First-principles data

## COOH adsorbed on Mo(321) with a precoverage of 2.7 CH2CHCH2 nm⁻², 1.11 nm² surface supercell
optB88-vdW//rev-vdW-DF2 results
remark: the same calculation in rev-vdW-DF2 missed its lab check on clean surfaces
formation energy (against H2O(g), CH4(g) and H2(g)): 0.39 eV
change in adsorption energy from the clean surface (positive if weaker): 0.07 eV

## alpha-Al2O3 (R-3c), Hf on Al's site next to interstitial H, net spin 0 μB at charge +2 and 1 μB at charge +1, in a metastable form at charge +1
DD-r²SCAN results
remark: one charge is never the lowest (negative U); the pair isn't bound at some charges; from an extrapolated curve; such barriers missed their lab check, and real ones can be far lower
classical capture barrier from the configuration-coordinate curves (electron capture at charge +2): 0.34 eV

## amorphous phase of In-Ga-Zn-O with 1:4:1 cation stoichiometry, O atom (bonded to 1 In, 1 Ga and 1 Zn; 2.57 Å from the defect) at interstitial H (charge -1; as a hydroxyl; nearest metals Ga at 2.5 Å, Ga at 2.6 Å, In at 2.8 Å, Ga at 2.8 Å and Ga at 3.6 Å)
LAK on r²SCAN geometries results
remark: such values missed their lab check; a learned potential made the glass; metals trap two of the electrons, and in HSE06 such forms are almost never as stable as charge +1
quadrupole coupling C_Q of ¹⁷O: 4.98 MHz

## initially bare amorphous HfO2, then modified (O replaced by 2 Br: 0.8 per nm²), recoil ejection of Br from the surface, kick along the outward normal to the Br atom, which has 2 Br-Hf bonds to the surface and lies 0.40 Å below the highest atom, 1.19 nm² cell at 0 K, one trajectory after a recoil of 6.696 eV
r²SCAN molecular dynamics results
remark: the fragment may still share charge with the slab where its flight was stopped; a learned potential made the glass
rise of the Br (at 116.64 fs): 3.51 Å
rise of the Br (at 140.64 fs): 4.02 Å

## CuAu-ordered AlGaAs2 (P-4m2, no. 115), Ba-on-Al substitution, ordered phase of the alloy
r²SCAN with HSE06 band edges results
remark: a further charge may be stable; this method missed its lab check
highest stable charge: 0.00 e
lowest stable charge: -1 e

## α-cristobalite SiO2(101) with 4.9 single silanols per nm², band of the bend of OH bonded to Si (the 2nd highest in wavenumber of 4 such; one mode per cell) at the reacting site after the step O-Ru(C5H5)* + HCOOH → O-Ru(O2CH)* + CpH (earlier: RuCp2 binds at O-H and loses Cp as CpH), 1.6 nm² cell
rev-vdW-DF2 results
remark: not checked against measurements; the product may have lower forms
infrared intensity (per cell, field normal to the surface): 20 km/mol

## water attack on the Si-O linkage in the SiF3-OSiH3 cluster (a model of SiO2), assisted by acetic acid, in aqueous solution, associative pathway, 3 additional explicit waters, etchant concentration 1 mol/L
ωB97M-V/SMD//B3LYP-D4 results
remark: this method missed its lab check
Gibbs energy of the fourth transition state relative to the separated reactants (Si-O breaks, 25 °C): 28.2 kJ/mol
Gibbs energy of the product complex relative to the separated reactants (25 °C): 19.1 kJ/mol

## amorphous indium-zinc oxide (1:3 In:Zn), Zn atom (bonded to 4 O; 3.06 Å from the defect) at interstitial H (charge -1; as H on metal; nearest metals Zn at 1.6 Å, Zn at 1.7 Å, Zn at 2.8 Å, Zn at 3.1 Å and Zn at 3.2 Å)
r²SCAN results
remark: not checked against measurements; a learned potential made the glass; usually not the lowest form at this charge; includes a lasting rearrangement of the glass; without the cell's charged background, about 0.2 eV higher per unit of positive charge; with the core hole its sign may differ
initial-state Zn 1s binding-energy shift (relative to its element's mean in the defect-free film): 0.25 eV
initial-state Zn 1s binding-energy shift (relative to the same atom without the defect): 0.01 eV

## HfO2/SiO2/Si(001), Si atom (bonded to 4 O at 1.61 to 1.63 Å; 3.0 Å from the defect's centre; 1.1 Å into the amorphous SiO2 from the SiO2/HfO2 interface nearest the channel's upper face) at an O vacancy (charge 0; 0.9 Å into the amorphous SiO2 from the SiO2/HfO2 interface nearest the channel's upper face) in a stack
PBEsol ΔSCF on HSE06 geometries results
remark: atoms' shifts narrowly missed their lab check; one small model of the interface; includes a wider rearrangement of the stack; its carriers may lie in a trap of the stack's own; atoms move off their sites; a lower structure may be missing; the frozen core made Si's shifts 12% too large in test molecules; includes this model's interface dipole
final-state (screening) part of the Si 2p shift (relative to the mean line inside the Si without the defect): 2.01 eV

## hexagonal TaN (tantalum nitride) (P-6m2, no. 187), free-standing 1.3 nm thick (0001) film, 9 atomic planes, Ta termination on each side, ordered N adsorption on the top surface at 6.7 atoms nm⁻²
PBEsol on rescaled r²SCAN geometries results
remark: this method missed its lab check on elements' work functions
work function (mean of the top and bottom faces): 5.40 eV

## Ru(acac)2(CO)2* → Ru(acac)2(CO)* + CO* step on ruthenium (0001) bearing 7.5 adsorbed O atoms per nm², 1.59 nm² cell, acac: acetylacetonate
RPBE//rev-vdW-DF2 results
remark: the reactant is unbound in this method, so this means little
activation barrier from the adsorbed reactant: 0.44 eV

## vacuum-separated ZrO2 (-111) slab containing 6 cation layers and constructed from the monoclinic structure (space group P21/c), strontium doping in the second cation plane, 1 Sr in place of Zr plus 1 O vacancy per 44 Å², bare surfaces
one-shot HSE06 on r²SCAN+rVV10 orbitals and geometries results
remark: not checked against measurements; includes a move of the O vacancy to the surface
solution energy (taking up rock-salt SrO and giving off monoclinic ZrO2): 0.697 eV per Sr

## a shorted capacitor of wurtzite AlN (0001) between Al(111) electrodes, 8 cation planes thick, fcc Al strained to fit the film, abrupt single-domain model, polarized from bottom to top, with one N vacancy in the outermost layer at the top interface, one per 58 Å², neutral cell, planes counted from the interface that the polarization points away from
r²SCAN+rVV10 results
remark: not checked against measurements; an electrode reconstructed
mean cation Bader charge in cation plane 7: 2.30 e
mean cation Bader charge in cation plane 8: 1.82 e

## attack of H3PO4(aq) that breaks the Si–N bond of SiF3-NHSiH3 (a cluster representing silicon nitride), associative pathway, 2 additional explicit waters, etchant concentration 1 mol/L
r²SCAN-D4/SMD//B3LYP-D4 results
remark: this method missed its lab check; in ωB97M-V/SMD it lies below a neighboring minimum, so is no barrier from that side
Gibbs energy of the first transition state relative to the separated reactants (Si-O forms, 25 °C): 26.0 kJ/mol

## α-gallium nitride, B-Fe pair (B(Ga)–Fe(Ga)), charge 0, spin 5/2, about C1 symmetry, nucleus: B with 4 N at 1.65 to 1.68 Å, part of the defect, 3.12 Å from the atom with the most spin
r²SCAN on HSE06 geometries results
quadrupole coupling eQVzz/h of ¹¹B: 0.14 MHz
net spin on the atom (in its Voronoi cell): 0.010 electrons

## V_O–N complex near the Al2O3/Al0.25Ga0.75N(0001) interface, interface 1 between Al0.25Ga0.75N (Ga face, (0001)) and amorphous Al2O3, 0.8 Å into the Al2O3
HSE06 results
remark: one site in one model; a nearby site is lower; a lower state of another sort isn't counted; a lower structure may be missing; not checked against measurements
binding energy (positive if bound) relative to a free N atom (charge +2 before and after): 2.25 eV
binding energy (positive if bound) relative to a free N atom (Fermi level at mid-gap of Al0.25Ga0.75N): 4.04 eV